DFT results

* gaseous AlMe2(OEt)⁺, doublet, cation of: ethoxodimethylaluminium: ωB97X-D3(BJ) maximum Hirshfeld spin on an individual methyl ligand 0.68, Hirshfeld spin population ρs(OEt) 0.06